Simulation summary

rVV10 gives Nb$_\text{Pt}$ (site 4 of 5) in ordered PtS$_{0.8}$Se$_{1.2}$ (No. 156) (doped with 20% niobium) a density of states within about 0.4 eV of the Fermi level of 0.295 states/eV per atom.

HSE12s gives Ni$_\text{V}^{×}$ (site 1 of 2) in vanadium nickel oxide (V$_{3}$NiO$_{8}$) (No. 5) (supercell of 24 atoms) a net spin moment of the cell of 7 μB and a largest spin moment on one atom of 2.273 μB.

rev-vdW-DF2 predicts that Si$_\text{Al}$ in intermetallic RuNiGaAl (No. 47) (1 of 8 replaced) (remark: doubtful: it includes the strain energy of another functional's geometry) has a substitution energy of 0.64 eV.

r2SCAN gives Sn4Cd3HgS8 (P-3m1) a density of states within about 0.4 eV of the Fermi level of 0.210 states/eV per atom.

r2SCAN+SOC gives intermetallic Ba$_{2}$AgIn$_{7}$ (No. 115) a density of states within about 0.4 eV of the Fermi level of 0.360 states/eV per atom.

LDA gives intermetallic CoPd$_{2}$Ni(11$\bar{2}$0) (No. 160) (4.0 Å slab) (remark: doubtful: it includes the strain energy of another functional's geometry) a surface energy of 2.60 J/m2.

r2SCAN+SOC gives the (100) surface of copper hafnium phosphide (CuHfP$_{2}$) (No. 129) (10.6 Å slab) a work function of 4.75 eV.

PET-OMAD-S (machine-learned potential) predicts that strontium calcium vanadium oxide (Sr$_{2}$CaV$_{2}$O$_{7}$) (No. 38) (remark: doubtful: the cell and its end members may not have kept one structure) has an energy of mixing from Sr3V2O7 and Ca3V2O7 in the I4/mmm structure of 9.696 meV/atom.

PBEsol gives GeHf$_{2}$Si$_{2}$TiZr$_{3}$ (No. 38) a formation energy of -0.78 eV/atom.

PET-OMat-S (machine-learned potential) gives Au$_{3}$S$_{3}$SeTa (No. 160) a volume of 28.0 Å³/atom.

rev-vdW-DF2 gives a neutral Ge vacancy (next to 2 Ge, 2 Ir and 4 Ni) in IrNiGe2 (Pmc21) (32-atom cell) a density of states within about 0.4 eV of the Fermi level of 0.433 states/eV per atom.

HSE12 gives the (100) surface of Y2Au2Bi (P4/mbm) (11.8 Å film) (remark: doubtful: it includes the strain energy of another functional's geometry) a surface energy of 1.10 J/m2.